Formula; Space group; Theory; ΔEf [eV per atom]
tetragonal AlBiK₂Te₄; I4̄2m; r2SCAN+rVV10; -0.8
NaBaBiHfO6; F-43m; DFT-r2SCAN; -2.4
trigonal CdCsI₆U; P312; r2SCAN+U; -1.2
tetragonal FeNi₅P; P4/mmm; DFT-r2SCAN; -0.3
ScCr2GeS6; R3; DFT-r2SCAN; -1.1
tetragonal Mg₂PtZn; I4̄m2; DFT-r2SCAN; -0.6
orthorhombic ScZnZr₂; Immm; DFT-r2SCAN; -0.1
tetragonal Ag₂CaGe₂; I4/mmm; DFT-r2SCAN; -0.3
monoclinic Am₃K₂O₆; C2/m; DFT-r2SCAN; -2.7
tetragonal Ag₄AlMg₃; I4/mmm; DFT-r2SCAN; -0.2
tetragonal AgHf₈Ni₃; P4/mmm; DFT-r2SCAN; -0.2
Sr2Be2SnO6; R-3m; DFT-r2SCAN; -2.7
hexagonal AgPbTb; P6₃mc; DFT-r2SCAN; -0.5
BiCuSnSe3; P21/m; r2SCAN+rVV10; -0.3
orthorhombic Cl₃CuITl₂; Immm; r2SCAN+rVV10; -0.8
ZrCoAs; F-43m; DFT-r2SCAN; -0.9
Ca4Au3As; I4/mmm; DFT-r2SCAN; -0.9
orthorhombic Al₅Ba₂Ga₃; Ibam; DFT-r2SCAN; -0.4
HoPtAs; P63/mmc; DFT-r2SCAN; -1.4
orthorhombic AgBiTi₆; Amm2; DFT-r2SCAN; -0.1
rhombohedral O₆PoRa₂Sr; R3̄; DFT-r2SCAN; -2.3
trigonal Ag₂Mg₆Pt; P3̄m1; DFT-r2SCAN; -0.3
cubic InPSc₃; Pm3̄m; DFT-r2SCAN; -0.9
cubic NdOs₄Sb₁₂; Im3̄; DFT-r2SCAN; -0.2
Rb3Y2ThS6; C2/m; r2SCAN+rVV10; -2.1
monoclinic Hf₅N₆Y; C2/m; DFT-r2SCAN; -1.9
tetragonal Al₃Ca₂Pt₄Zn; P4̄m2; DFT-r2SCAN; -1.0
Y6Pt13Ga4; Im-3m; DFT-r2SCAN; -1.2
tetragonal Rh₄SnTiZn₂; P4/mmm; DFT-r2SCAN; -0.7
Sr3Pd3Zn2; Cmcm; DFT-r2SCAN; -0.6
LaCoP2; P4/nmm; DFT-r2SCAN; -1.0
monoclinic Cl₈Fe₂KLi; C2/m; r2SCAN+U+rVV10; -1.4